Tl2HfSe3 (P21/m); r2SCAN+rVV10; hole mass (at 23° from a): 0.14 m_e; hole mass (along b): 0.78 m_e; hole mass (at 10° from [101]): 0.95 m_e
actinium zinc rhodium oxide Ac2ZnRhO6 (P2_1/c); r2SCAN meta-GGA; hole mass (at 9° from the normal to the ab plane): 4.1 m_e; hole mass (along b): 8.1 m_e; hole mass (at 9° from a): 13 m_e
barium scandium gallium selenide Ba2ScGaSe5 (Cmc2_1); r2SCAN+rVV10; hole mass (along b): 0.65 m_e; hole mass (along c): 1.8 m_e; hole mass (along a): 2.2 m_e
C4H6K2MoO11 (P2_1); r2SCAN+U+rVV10; hole mass (along b): 25 m_e; hole mass (along a): 39 m_e
Ba3Be2B5O13H (Cm); r2SCAN meta-GGA; hole mass (along b): 2.6 m_e; hole mass (at 3° from [10−1]): 3.4 m_e; hole mass (at 13° from [101]): 6.4 m_e
C28H30N4O2S2 (P-1); r2SCAN+rVV10; hole mass (at 17° from the normal to the ab plane): 1.2 m_e; hole mass (at 17° from a): 13 m_e
CsRbTlF3 (P21/m); r2SCAN meta-GGA; hole mass (along b): 0.97 m_e; hole mass (at 5° from a): 5.8 m_e; hole mass (at 5° from the normal to the ab plane): 24 m_e
thallium rhodium fluoride TlRhF4 (C2/c); r2SCAN meta-GGA; hole mass (at 10° from a): 2.2 m_e; hole mass (along b): 3.1 m_e; hole mass (at 10° from the normal to the ab plane): 3.4 m_e
calcium iron tungsten oxide Ca3Fe2W2O12 (R3m); r2SCAN+U; hole mass (in the ab plane): 1.7 m_e; hole mass (along c): 2.8 m_e
sodium perrhenate (I4_1/a); r2SCAN meta-GGA; hole mass (in the ab plane): 3.9 m_e; hole mass (along c): 6.7 m_e
C8H8Br2 (P2_1/c); r2SCAN+rVV10; hole mass (at 11° from the normal to the ab plane): 2.8 m_e; hole mass (at 11° from a): 11 m_e; hole mass (along b): 13 m_e
sodium aluminum fluoride Na3AlF7 (P-1); r2SCAN meta-GGA; hole mass (at 5° from [111]): 4.5 m_e; hole mass (at 11° from [01−1]): 18 m_e; hole mass (at 15° from a): 38 m_e
scandium hafnium sulfide Sc2HfS5 (Cmcm); r2SCAN meta-GGA; hole mass (along c): 0.23 m_e; hole mass (along b): 1.2 m_e; hole mass (along a): 2.5 m_e
calcium tin telluride CaSn2Te3 (Immm); r2SCAN+rVV10; hole mass (along b): 0.081 m_e; hole mass (along a): 0.19 m_e; hole mass (along c): 0.33 m_e
barium zirconate (R-3); r2SCAN meta-GGA; hole mass (in the ab plane): 4.2 m_e; hole mass (along c): 6.6 m_e
Mg2GeI6 (P-31m); r2SCAN+rVV10; hole mass (in the ab plane): 1.7 m_e; hole mass (along c): 0.95 m_e
sodium lithium neptunium bromide NaLi2NpBr8 (P-1); r2SCAN+rVV10; hole mass (at 11° from b): 2.8 m_e; hole mass (at 7° from the normal to the ab plane): 13 m_e; hole mass (at 14° from the normal to the bc plane): 20 m_e
FeP3O9 (Cc); r2SCAN+U; hole mass (at 9° from a): 4.3 m_e; hole mass (along b): 7.5 m_e; hole mass (at 9° from the normal to the ab plane): 33 m_e
Y2S2BrCl (Pmm2); r2SCAN+rVV10; hole mass (along b): 0.25 m_e; hole mass (along a): 1.1 m_e
cesium manganese oxide CsMn2O4 (Pmmn); r2SCAN+U; hole mass (along c): 1.1 m_e; hole mass (along a): 2.6 m_e; hole mass (along b): 19 m_e
C15H15N3OS (P-1); r2SCAN+rVV10; hole mass (at 19° from a): 9.9 m_e; hole mass (at 8° from [1−1−1]): 24 m_e; hole mass (at 14° from [1−11]): 47 m_e
C11H14ClNO (P-1); r2SCAN+rVV10; hole mass (at 12° from b): 2.9 m_e; hole mass (at 12° from c): 6.7 m_e; hole mass (at 2° from the normal to the bc plane): 40 m_e
BaNiP2O8 (C2/m); r2SCAN+U; hole mass (along b): 1.9 m_e; hole mass (at 4° from a): 23 m_e
thallium lead selenide Tl2Pb2Se3 (C2/m); r2SCAN+rVV10; hole mass (along b): 0.17 m_e; hole mass (at 2° from [101]): 0.24 m_e; hole mass (at 20° from c): 0.36 m_e
lanthanum magnesium manganese selenide La2MgMnSe5 (Cmc2_1); r2SCAN meta-GGA; hole mass (along b): 1.2 m_e; hole mass (along c): 2.5 m_e; hole mass (along a): 3.4 m_e
HfK2I2Br4 (I4/mmm); r2SCAN+rVV10; hole mass (in the ab plane): 2.6 m_e; hole mass (along c): 0.61 m_e
NiBe2Yb2Si2O10 (P2_1/c); r2SCAN+U; hole mass (at 13° from the normal to the ab plane): 6.0 m_e; hole mass (along b): 9.7 m_e; hole mass (at 13° from a): 23 m_e
CuC10N2H8Cl4 (P-1); r2SCAN+rVV10; hole mass (at 6° from [110]): 25 m_e; hole mass (at 32° from [1−10]): 32 m_e
potassium magnesium manganese chloride KMgMnCl6 (C2/c); r2SCAN+U+rVV10; hole mass (at 9° from a): 3.8 m_e; hole mass (along b): 15 m_e; hole mass (at 9° from the normal to the ab plane): 25 m_e
barium strontium tin oxide BaSr2Sn3O9 (C2); r2SCAN meta-GGA; hole mass (at 2° from [10−1]): 1.6 m_e; hole mass (along b): 1.9 m_e; hole mass (at 17° from [101]): 2.6 m_e
potassium oxopentachloromolybdate(V) (Pnma); r2SCAN+U+rVV10; hole mass (along c): 14 m_e; hole mass (along b): 43 m_e
thallium uranium oxide Tl6UO6 (R-3); r2SCAN meta-GGA; hole mass (in the ab plane): 1.6 m_e; hole mass (along c): 4.0 m_e